Calculated properties

clean silicon (001) 2×1 surface under an equibiaxial in-plane strain of −3.0%, reaction Si2H6(g) → SiH3* + SiH3* (dissociative adsorption; the two halves go to facing atoms of two dimer rows) at whichever two nearby dimer atoms give the lowest path (bare Si and bare Si), 2.22 nm² slab cell | transition-state theory on rev-vdW-DF2//r2SCAN+rVV10 (remark: r2SCAN+rVV10 missed its lab check on barriers; a state with two lone dangling bonds may have a lower, spin-polarized form) | log10 of the surface reaction rate constant in s⁻¹, starting from the adsorbed state, at 800 °C: 9.7 | log10 of the surface reaction rate constant in s⁻¹, starting from the adsorbed state, at 1000 °C: 10.1